HSE06 predicts that MgZnHg4S5Se (space group Cm) (remark: doubtful: it includes the strain energy of another functional's geometry) has a mixing enthalpy with respect to Cm MgZn5S5Se and Cm MgHg5S5Se of 3.431 meV atom⁻¹.